Computed values

a-SiO2 (4.1 OH/nm²), band of the N-C stretch of CH3 bonded to N (mixed with the N-C stretch of CH2 bonded to C and N; one mode per cell) at the reacting site after the step O-H* + (O)2Hf(NEtMe)2* → (O)3Hf(NEtMe)* + HNEtMe (earlier: Hf(NEtMe)4 binds at O-H and loses NEtMe as HNEtMe, then the grafted group loses NEtMe as HNEtMe to another O-H), 1.5 nm² cell by r2SCAN+rVV10 (remark: one small patch, and a learned potential made the glass; the product may have lower forms) -> d_avg of the bonds involved in the stretching mode 1.452 Å, Cartesian interatomic force constant along the bond 20.2 eV/Å², share of the assigned vibration in the band 39 %